Computed values

Within DFT-r2SCAN, silicon incorporated on the germanium sublattice (Si_Ge) in TiZr2GeO8 in P2, No. 3 (1 out of 4) is found to have an energy of substitution of -2.69 eV.
A neutral Zr vacancy in Sc2ZrAlC in P4/mmm (30-atom cell) was studied in DFT-r2SCAN, where its average outward relaxation of the first-neighbor shell around the defect equals 0.105 Å.
Within DFT-PBEsol, tantalum incorporated on the titanium sublattice (Ta_Ti) (site 3 of 3) in Ti3Li2O7 in P2_1/m, No. 11 (1 out of 12) is found to have an energy of substitution of 1.42 eV.
Within HISS, Pt6Y2P in C2/m, No. 12 is found to have a D(E) averaged from about 0.4 eV below to about 0.4 eV above E_F of 0.272 states/eV per atom.
Sulfur incorporated on the tellurium sublattice (S_Te) (site 2 of 3) in ordered ZnSe0.5Te0.5 in Cm, No. 8 (1 out of 9) was studied in DFT-HSE06, where its calculated width of the largest electronic gap close to E_F equals 1.866 eV and its calculated gap between the highest occupied and lowest unoccupied levels equals 1.866 eV. In experiments on undoped ZnSe0.5Te0.5 (alloy, F-43m), the band gap is 2.3 eV.
Within r2SCAN+SOC, Ga substituting for Si in BaAg2SiSTe3 in Cm (1 in 4) (remark: doubtful: it includes the strain energy of another functional's geometry) is found to have an energy of substitution of -0.17 eV.
Phosphorus incorporated on the sulfur sublattice (P_S) (site 2 of 2) in ScCsS2 in R3m, No. 160 (1 out of 14) was studied in DFT-r2SCAN, where its energy of substitution equals 3.32 eV.
A neutral Sb vacancy (site 2 of 6) in InGaAl2Sb4 in Amm2 (32-atom cell, from the pure elements) was studied in DFT (LDA) (remark: doubtful: it includes the strain energy of another functional's geometry), where its formation energy E_f equals 3.17 eV.
Within PET-OMat-S (machine-learned potential), a neutral yttrium-on-bismuth antisite defect (Y_Bi) in BiY4As2Se in P2/m, No. 10 (vs. pure elements, 32 atoms/cell) is found to have a formation energy E_f of 4.90 eV.
Within DFT-r2SCAN, indium incorporated on the zinc sublattice (In_Zn) in MnZn2AgS4 in I-42m, No. 121 (1 out of 8) is found to have an energy of substitution of -0.40 eV.
AlSc6N7 in C2/m, No. 12 was studied in DFT-r2SCAN (remark: doubtful), where its effective mass of electrons equals 0.28 m_e.
Rb2Cd5As4 in Cmcm was studied in DFT-HSE06, where its calculated width of the largest electronic gap close to E_F equals 0.308 eV and its calculated gap between the highest occupied and lowest unoccupied levels equals 0.308 eV.
Within DFT-PBEsol, a neutral rubidium monovacancy (V_Rb) in MnRb2F5 in P4/mmm, No. 123 (vs. pure elements, 32 atoms/cell) is found to have a formation energy E_f of 3.60 eV.
ordered Sn0.2Ge0.8 in C2/m, No. 12 was studied in r2SCAN+rVV10 (remark: doubtful), where its D(E) averaged from about 0.4 eV below to about 0.4 eV above E_F equals 0.122 states/eV per atom.
Within r2SCAN+D3(BJ), Sc4GaC2Bi(11-20) surface in P-6m2, No. 187 (d_slab = 6.7 Å) is found to have a surface energy γ of 1.55 J m⁻².
Antimony incorporated on the tin sublattice (Sb_Sn) (12-fold site) in Sn2Mn3Se2 in R-3m, No. 166 (1 out of 8) was studied in DFT-r2SCAN (remark: doubtful: it includes the strain energy of another functional's geometry), where its energy of substitution equals -0.01 eV.